Crystal & Symmetry & System & Functional & Remark & Principal ¹H hyperfine value (smallest in size) [MHz] & Principal ¹H hyperfine value (middle in size) [MHz] & Principal ¹H hyperfine value (largest in size) [MHz] \\
\hline
zinc-blende Si0.5Ge0.5 & F-43m, #216 & interstitial hydrogen atom adjacent to silicon-site phosphorus, an ordered alloy, charge +1, spin 1/2, about C3v symmetry, nucleus: H with 1 P at 1.50 Å and 1 Ge at 1.85 Å, part of the defect, 1.85 Å from the atom with the most spin & hybrid DFT (HSE06) & this charge is never the stable one; rough, as it's sensitive to the k-mesh & -13.7 & -72.1 & -72.1 \\
cubic diamond (carbon) & - & interstitial hydrogen atom adjacent to a carbon vacancy, charge 0, spin 3/2, about C3v symmetry, nucleus: H with 1 C at 1.12 Å, part of the defect, 1.95 Å from the atom with the most spin & hybrid DFT (HSE06) & a state with opposed spins is lower; not HSE06's ground state & -6.31 & -6.31 & 15.0 \\
low quartz (silicon dioxide) & - & interstitial hydrogen atom adjacent to silicon-site boron, charge +1, spin 1/2, about C1 symmetry, nucleus: H with 1 O at 0.98 Å, part of the defect, 2.92 Å from the atom with the most spin & hybrid DFT (HSE06) & HSE06, which gave the structure, may spread the hole too far & -1.41 & -3.33 & 5.02 \\
alpha-Al2O3 & R-3c & C on O's site next to interstitial H, charge 0, spin 1/2, about C1 symmetry, nucleus: H with 1 C at 1.09 Å and 1 Al at 1.86 Å, part of the defect, 1.09 Å from the atom with the most spin & hybrid DFT (HSE06) & - & 10.5 & -21.4 & -58.4 \\
rutile GeO2 & P42/mnm & N on O's site next to interstitial H, charge +1, spin 1/2, about Cs symmetry, nucleus: H with 1 O at 0.99 Å, part of the defect, 2.85 Å from the atom with the most spin & hybrid DFT (HSE06) & - & -1.86 & -2.20 & 6.85 \\
h-BN & P63/mmc & interstitial H next to interstitial H, at the measured lattice, charge +1, spin 1/2, about Cs symmetry, nucleus: H with 1 N at 1.03 Å, part of the defect, 3.1 Å from the atom with the most spin & hybrid DFT (HSE06) & this charge is never the stable one & 18.5 & 21.3 & 25.6 \\
monoclinic zirconium oxide & P21/c, #14 & interstitial hydrogen atom adjacent to oxygen-site nitrogen, charge -1, spin 1/2, on the O site with 3 Zr at a mean 2.09 Å, about C1 symmetry, nucleus: H with 1 N at 1.03 Å and 2 Zr at 2.41 to 2.49 Å, part of the defect, 2.41 Å from the atom with the most spin & hybrid DFT (HSE06) & this charge is never the stable one & 3.75 & 4.31 & 10.4 \\
monoclinic gallia & - & interstitial hydrogen atom adjacent to the gallium vacancy, charge -1, spin 1/2, on the Ga site with 4 O at a mean 1.84 Å, about Cs symmetry, nucleus: H with 1 O at 0.97 Å, part of the defect, 6.45 Å from the atom with the most spin & hybrid DFT (HSE06) & - & -0.20 & -0.43 & 0.65 \\